- monoclinic Ca2Si3O8 (C2/m, monoclinic), constrained to the Ca2Ge3O8 lattice: HISS+SOC calculated lowest direct bandgap 6.918 eV